Simulation summary

Compound & Case & Theory & Remark & Log10 of the uptake rate on TiSi2(001) over that on SiO2 (150 °C) & Log10 of the uptake rate on TiSi2(001) over that on SiO2 (250 °C) & Log10 of the uptake rate on TiSi2(001) over that on SiO2 (350 °C) \\
\hline
bare C54-TiSi2(001) versus amorphous SiO2 with 4.1 OH per nm² & initial uptake of methoxo(methyl)bis(methylcyclopentadienyl)hafnium with no inhibitor, precursor at 10 Pa & transition-state theory on optB88-vdW//r2SCAN+rVV10 (no better than guessing on published processes) & r2SCAN+rVV10 missed its lab check on sticking probabilities; first steps on ideal surfaces, not a film's selectivity; one patch of a glass that a learned potential made; the reference surface relaxed to a lower form; the slab has a lower form; this approach missed its lab check on selectivity; uptake on TiSi2(001) may be too high & 0.0 & 0.0 & 0.1 \\